First-principles data

Ni5Zn3Al2 [P4/mmm] by r2SCAN => total magnetic moment per atom 0.03 μB per atom
NbNiTe2 [Pmna] by r2SCAN+rVV10 => total magnetic moment per atom 0.00 μB per atom
CrSbTe [Pca21] by r2SCAN+rVV10 => total magnetic moment per atom 1.00 μB per atom
SrHg2 [P6/mmm] by r2SCAN => total magnetic moment per atom 0.00 μB per atom
NbSeI3 [C2/c] by r2SCAN+rVV10 => total magnetic moment per atom 0.00 μB per atom
Ba2EuNiTa2O9 [I4/mmm] by r2SCAN+U (remark: the magnetic order is undecided) => total magnetic moment per atom 0.00 μB per atom
Ba4Fe3CrO8 [P-4] by r2SCAN => total magnetic moment per atom 0.00 μB per atom
MgIn2Zr2S8 [Imm2] by r2SCAN => total magnetic moment per atom 0.00 μB per atom
ThNiP [I41md] by r2SCAN => total magnetic moment per atom 0.00 μB per atom
FeOs2O6 [P42/mnm] by r2SCAN => total magnetic moment per atom 0.00 μB per atom
rock-salt CuBr by r2SCAN => total magnetic moment per atom 0.00 μB per atom
Cs3Co2S5 [C2/m] by r2SCAN => total magnetic moment per atom 0.00 μB per atom